compound & symmetry & system & functional & remark & result \\
\hline
SnCdPbS$_{3}$ & P3m1 & - & PET-OMat-S (machine-learned potential) & - & shear modulus (Hill average) 20.34 GPa; Young's modulus (Hill average) 54.57 GPa; elastic constant C11 80.53 GPa; elastic constant C12 45.17 GPa; elastic constant C13 45.04 GPa; elastic constant C33 83.80 GPa \\
TiSi2C3 & Imm2 & Ga substituting for Si, 1 in 10 & r2SCAN & - & computed widest gap near the Fermi level 1.313 eV; computed gap between filled and empty levels 0.000 eV \\
AgAlS2O8 & C2/m & - & LDA & doubtful: it includes the strain energy of another functional's geometry & formation energy -1.9 eV per atom \\
alpha-Gd$_{2}$S$_{3}$ & - & - & PET-OMat-S (machine-learned potential) & - & formation energy -2.1 eV per atom \\